Simulation summary

Within r2SCAN, intermetallic Sr2ScAg3Sn4 (P-4m2) is found to have a single-crystal elastic constant C11 of 76.3 GPa, a single-crystal elastic constant C12 of 46.2 GPa, a single-crystal elastic constant C13 of 41.7 GPa, a single-crystal elastic constant C33 of 101 GPa, a single-crystal elastic constant C44 of 25.1 GPa and a single-crystal elastic constant C66 of 28.2 GPa.
intermetallic Pt3SnBi2 (Cmcm) was studied in r2SCAN, where its single-crystal elastic constant C44 equals 39.4 GPa, its single-crystal elastic constant C55 equals 33.1 GPa and its single-crystal elastic constant C66 equals 24.9 GPa.
Within r2SCAN, intermetallic CeCdTl (P63/mmc) is found to have a single-crystal elastic constant C11 of 119 GPa, a single-crystal elastic constant C12 of 31.3 GPa, a single-crystal elastic constant C13 of 34.1 GPa, a single-crystal elastic constant C33 of 60.7 GPa and a single-crystal elastic constant C44 of 36.6 GPa.
K2SrThS4 (P2/m) was studied in r²SCAN+rVV10, where its single-crystal elastic constant C44 equals 25.5 GPa, its single-crystal elastic constant C55 equals 23.4 GPa, its single-crystal elastic constant C66 equals 29.4 GPa, its single-crystal elastic constant C15 equals -6.4 GPa, its single-crystal elastic constant C25 equals 8.1 GPa and its single-crystal elastic constant C35 equals -0.7 GPa.
Pt6Pd2LaCaB2 (P6/mmm) was studied in r2SCAN, where its single-crystal elastic constant C11 equals 287 GPa, its single-crystal elastic constant C12 equals 126 GPa, its single-crystal elastic constant C13 equals 111 GPa, its single-crystal elastic constant C33 equals 311 GPa and its single-crystal elastic constant C44 equals 51.7 GPa.
Within r2SCAN, Ag2Cr2SbS6 (C2/m) is found to have a single-crystal elastic constant C11 of 110 GPa, a single-crystal elastic constant C12 of 28.2 GPa, a single-crystal elastic constant C13 of 26.1 GPa, a single-crystal elastic constant C22 of 102 GPa, a single-crystal elastic constant C23 of 24.5 GPa and a single-crystal elastic constant C33 of 147 GPa.
Within r²SCAN+rVV10, europium aluminum selenide (EuAl2Se4) (Cccm) is found to have a single-crystal elastic constant C11 of 109 GPa, a single-crystal elastic constant C12 of 21.5 GPa, a single-crystal elastic constant C13 of 20.9 GPa, a single-crystal elastic constant C22 of 61.8 GPa, a single-crystal elastic constant C23 of 17.2 GPa and a single-crystal elastic constant C33 of 64.4 GPa.
Within r2SCAN, IrPtGe6S2 (P-1) is found to have a single-crystal elastic constant C11 of 180 GPa, a single-crystal elastic constant C12 of 84.4 GPa, a single-crystal elastic constant C13 of 42.7 GPa, a single-crystal elastic constant C22 of 166 GPa, a single-crystal elastic constant C23 of 64.6 GPa and a single-crystal elastic constant C33 of 204 GPa.
Within r²SCAN+U, Co2SrSbF8 (P-1) is found to have a single-crystal elastic constant C45 of -6.8 GPa, a single-crystal elastic constant C46 of -1.3 GPa and a single-crystal elastic constant C56 of 1.1 GPa.
lanthanum aluminum selenide (La6AlSe5) (C2/m) was studied in r²SCAN+rVV10, where its single-crystal elastic constant C11 equals 113 GPa, its single-crystal elastic constant C12 equals 35.9 GPa, its single-crystal elastic constant C13 equals 53.1 GPa, its single-crystal elastic constant C22 equals 113 GPa, its single-crystal elastic constant C23 equals 53.4 GPa and its single-crystal elastic constant C33 equals 94.1 GPa.
Mg7SiN6 (Ibam) was studied in r2SCAN, where its single-crystal elastic constant C44 equals 88.5 GPa, its single-crystal elastic constant C55 equals 104 GPa and its single-crystal elastic constant C66 equals 83.8 GPa.
magnesium zinc tin arsenide (MgZnSn2As4) (I-4) was studied in r²SCAN+rVV10, where its single-crystal elastic constant C16 equals -0.8 GPa.
potassium tantalum sulfide (K3TaS4) (Pnma) was studied in r²SCAN+rVV10, where its single-crystal elastic constant C11 equals 42.4 GPa, its single-crystal elastic constant C12 equals 17.4 GPa, its single-crystal elastic constant C13 equals 12.1 GPa, its single-crystal elastic constant C22 equals 29.6 GPa, its single-crystal elastic constant C23 equals 15.2 GPa and its single-crystal elastic constant C33 equals 34.0 GPa.
Within r2SCAN, intermetallic Ca3Au3Al8 (C2/m) is found to have a single-crystal elastic constant C11 of 141 GPa, a single-crystal elastic constant C12 of 49.1 GPa, a single-crystal elastic constant C13 of 36.0 GPa, a single-crystal elastic constant C22 of 155 GPa, a single-crystal elastic constant C23 of 56.7 GPa and a single-crystal elastic constant C33 of 148 GPa.
intermetallic MnAgAl2 (P4/mmm) was studied in r2SCAN, where its single-crystal elastic constant C11 equals 216 GPa, its single-crystal elastic constant C12 equals 34.3 GPa, its single-crystal elastic constant C13 equals 82.4 GPa, its single-crystal elastic constant C33 equals 135 GPa, its single-crystal elastic constant C44 equals 69.3 GPa and its single-crystal elastic constant C66 equals 63.7 GPa.
C8H12Cd2O11 (P-1) was studied in r²SCAN+rVV10, where its single-crystal elastic constant C44 equals 24.6 GPa, its single-crystal elastic constant C55 equals 16.2 GPa, its single-crystal elastic constant C66 equals 15.8 GPa, its single-crystal elastic constant C14 equals 0.3 GPa, its single-crystal elastic constant C15 equals -14.5 GPa and its single-crystal elastic constant C16 equals 0.5 GPa.
tantalum vanadium boride (TaV2B6) (P6/mmm) was studied in r2SCAN, where its single-crystal elastic constant C11 equals 678 GPa, its single-crystal elastic constant C12 equals 123 GPa, its single-crystal elastic constant C13 equals 157 GPa, its single-crystal elastic constant C33 equals 489 GPa and its single-crystal elastic constant C44 equals 229 GPa.
intermetallic Y3Mg3Zn2Ga (P-62m) was studied in r2SCAN, where its single-crystal elastic constant C11 equals 91.9 GPa, its single-crystal elastic constant C12 equals 29.2 GPa, its single-crystal elastic constant C13 equals 55.4 GPa, its single-crystal elastic constant C33 equals 74.4 GPa and its single-crystal elastic constant C44 equals 58.7 GPa.
Within r2SCAN, scandium oxide (Sc2O3) (R-3) is found to have a single-crystal elastic constant C11 of 333 GPa, a single-crystal elastic constant C12 of 125 GPa, a single-crystal elastic constant C13 of 73.8 GPa, a single-crystal elastic constant C33 of 211 GPa, a single-crystal elastic constant C44 of 70.4 GPa and a single-crystal elastic constant C14 of 6.1 GPa.
intermetallic BaMg12 (I4/mmm) was studied in r2SCAN, where its single-crystal elastic constant C11 equals 82.0 GPa, its single-crystal elastic constant C12 equals 7.0 GPa, its single-crystal elastic constant C13 equals 15.2 GPa, its single-crystal elastic constant C33 equals 69.1 GPa, its single-crystal elastic constant C44 equals 21.0 GPa and its single-crystal elastic constant C66 equals 21.5 GPa.
Within r²SCAN+rVV10, Y3Zr2N4 (P-3m1) is found to have a single-crystal elastic constant C11 of 336 GPa, a single-crystal elastic constant C12 of 78.7 GPa, a single-crystal elastic constant C13 of 68.8 GPa, a single-crystal elastic constant C33 of 281 GPa, a single-crystal elastic constant C44 of 37.6 GPa and a single-crystal elastic constant C14 of -9.3 GPa.
Within r²SCAN+rVV10, manganese titanium sulfide (MnTiS4) (P2/m) is found to have a single-crystal elastic constant C46 of 4.7 GPa.
Within r2SCAN, Y2PdZn (P4/mmm) is found to have a single-crystal elastic constant C11 of 127 GPa, a single-crystal elastic constant C12 of 60.1 GPa, a single-crystal elastic constant C13 of 55.1 GPa, a single-crystal elastic constant C33 of 115 GPa, a single-crystal elastic constant C44 of 33.2 GPa and a single-crystal elastic constant C66 of 41.8 GPa.
copper nickel telluride (CuNiTe3) (Cmc21) was studied in r2SCAN, where its single-crystal elastic constant C44 equals 19.2 GPa, its single-crystal elastic constant C55 equals 18.2 GPa and its single-crystal elastic constant C66 equals 23.2 GPa.